First-principles data

Within PBEsol on HSE06 geometries, the point defect Ta(Hf) in HfO2 (hafnium oxide) [Pca21, No. 29] (charge -2, spin 1/2, about C1 symmetry, nucleus: Hf with 7 O at 2.04 to 2.24 Å, 3.38 Å from the atom with the most spin) (remark: hardly checked against measurements for such a metal; this charge is never the stable one; the electron may be partly the host's own; the isotropic part lacks core polarization) is found to have an A_iso(¹⁷⁷Hf) of 28.2 MHz and a dipolar ¹⁷⁷Hf hyperfine coupling constant T (A∥ = a_iso + 2T) of -0.73 MHz.